First-principles data

Within r2SCAN, a neutral yttrium vacancy (14-fold site) in Y4AuAl3 in #123 (32-site supercell) is found to have an average outward displacement of the defect's nearest neighbors of -0.073 angstrom and a maximum host-atom displacement of 0.814 angstrom. Within r2SCAN, a neutral indium vacancy (site 2 of 2) in In3AlN2P2 in #25 (32-site supercell) is found to have an average outward displacement of the defect's nearest neighbors of -0.120 angstrom and a maximum host-atom displacement of 0.456 angstrom. A neutral copper vacancy (4-fold site) in Sr2AgCu3Sb4 in #115 (30-site supercell) was studied in r2SCAN, where its average outward displacement of the defect's nearest neighbors equals 0.074 angstrom and its maximum host-atom displacement equals 0.094 angstrom. Within r2SCAN, a neutral carbon vacancy (site 1 of 2) in Ti5Ru2C3 in #166 (40-site supercell) is found to have an average outward displacement of the defect's nearest neighbors of 0.073 angstrom and a maximum host-atom displacement of 0.092 angstrom. A neutral P-on-Pd antisite in Ba8Pd3P in R-3m (24-atom cell) was studied in r2SCAN, where its average outward displacement of the defect's nearest neighbors equals -0.023 angstrom and its maximum host-atom displacement equals 0.066 angstrom. Within r2SCAN, a neutral boron vacancy (site 2 of 2) in beta-mercury tetraborate (48-site supercell) is found to have an average outward displacement of the defect's nearest neighbors of 0.200 angstrom and a maximum host-atom displacement of 0.342 angstrom. Neutral antisite arsenic on the indium sublattice (site 5 of 6) in In6GaAs5Sb2 in #8 (42-site supercell) was studied in PBEsol, where its average outward displacement of the defect's nearest neighbors equals -0.029 angstrom and its maximum host-atom displacement equals 0.051 angstrom. Within r2SCAN, a neutral cesium vacancy (9-fold site) in Cs2Sr2AsSb in #99 (24-site supercell) (remark: doubtful: a label or description may not fit the structure that was computed) is found to have an average outward displacement of the defect's nearest neighbors of -0.040 angstrom. Within r2SCAN, a neutral aluminum vacancy in ScV2AlO6 in #146 (40-site supercell) is found to have an average outward displacement of the defect's nearest neighbors of 0.224 angstrom and a maximum host-atom displacement of 0.287 angstrom. Within r2SCAN, neutral antisite manganese on the lithium sublattice in lithium permanganate (LiMnO4) in #63 (48-site supercell) is found to have an average outward displacement of the defect's nearest neighbors of -0.137 angstrom and a maximum host-atom displacement of 0.147 angstrom. Within r2SCAN, a neutral Ru vacancy in ThRu4P12 in Im-3 (34-atom cell) is found to have an average outward displacement of the defect's nearest neighbors of 0.022 angstrom and a maximum host-atom displacement of 0.089 angstrom. Within r2SCAN, a neutral platinum vacancy (site 2 of 4) in HfPt9Sn2 in #123 (24-site supercell) is found to have an average outward displacement of the defect's nearest neighbors of -0.039 angstrom and a maximum host-atom displacement of 0.110 angstrom. Neutral antisite tantalum on the niobium sublattice in Ca3TaNb3N8 in #166 (30-site supercell) was studied in r2SCAN, where its average outward displacement of the defect's nearest neighbors equals -0.017 angstrom and its maximum host-atom displacement equals 0.024 angstrom. A neutral hafnium vacancy in Hf2NiAl3 in #166 (24-site supercell) was studied in r2SCAN, where its average outward displacement of the defect's nearest neighbors equals -0.007 angstrom and its maximum host-atom displacement equals 0.172 angstrom. Within PBEsol, a neutral manganese vacancy (site 1 of 4) in Hf3NbMn8 in #160 (36-site supercell) is found to have an average outward displacement of the defect's nearest neighbors of -0.057 angstrom and a maximum host-atom displacement of 0.072 angstrom. Within r2SCAN, a neutral Ti-on-Fe antisite (site 2 of 4) in Ti3Fe8Pt in P3m1 (36-atom cell) (remark: doubtful) is found to have an average outward displacement of the defect's nearest neighbors of 0.044 angstrom and a maximum host-atom displacement of 0.093 angstrom. Within r2SCAN, a neutral hafnium vacancy (11-fold site) in Hf6CuAs2 in #157 (27-site supercell) is found to have an average outward displacement of the defect's nearest neighbors of -0.038 angstrom and a maximum host-atom displacement of 0.202 angstrom. Within r2SCAN, a neutral silicon vacancy (site 6 of 7) in Ti3VGeSi7 in #3 (36-site supercell) is found to have an average outward displacement of the defect's nearest neighbors of -0.045 angstrom and a maximum host-atom displacement of 0.313 angstrom. A neutral scandium vacancy (4-fold site) in Sc6RuCo in #139 (32-site supercell) was studied in PBEsol, where its average outward displacement of the defect's nearest neighbors equals 0.121 angstrom and its maximum host-atom displacement equals 0.288 angstrom. A neutral oxygen vacancy in BaP2O4H4 in #13 (44-site supercell) was studied in r²SCAN+D3(BJ), where its average outward displacement of the defect's nearest neighbors equals -0.215 angstrom and its maximum host-atom displacement equals 0.228 angstrom. Within r2SCAN, a neutral potassium vacancy in KAuS3 in #15 (30-site supercell) is found to have an average outward displacement of the defect's nearest neighbors of -0.264 angstrom and a maximum host-atom displacement of 0.784 angstrom. Neutral antisite gallium on the aluminum sublattice in Sc2Ru4GaAl in #123 (32-site supercell) was studied in r2SCAN, where its average outward displacement of the defect's nearest neighbors equals 0.001 angstrom and its maximum host-atom displacement equals 0.002 angstrom. Neutral antisite aluminum on the gold sublattice in BaAuAl2Ge in #107 (25-site supercell) was studied in r2SCAN, where its average outward displacement of the defect's nearest neighbors equals 0.023 angstrom and its maximum host-atom displacement equals 0.062 angstrom. A neutral germanium vacancy (site 7 of 7) in Sn5Ge7 in #156 (36-site supercell) was studied in r2SCAN, where its average outward displacement of the defect's nearest neighbors equals -0.513 angstrom and its maximum host-atom displacement equals 2.178 angstrom.